1. KNaCa2Cl2Br4 (No. 38): DFT-PBEsol longitudinal acoustic velocity (polycrystalline average) 3.277 km s⁻¹, transverse elastic wave velocity in the polycrystal 1.712 km s⁻¹, elastic Debye temperature θD 186.8 K
2. ZrPd2Zn (No. 139): hybrid DFT (HSE06) enthalpy of formation -0.8 eV/atom
3. HfTiS6 (No. 6): HSE06+D3 volume per atom 20 Å3/atom
4. Ca3MgSe4 (No. 44): DFT-PBEsol (remark: doubtful: the cell and its end members may not have kept one structure) E_mix (ref. MgSe and CaSe, both P63mc) 29.95 meV per atom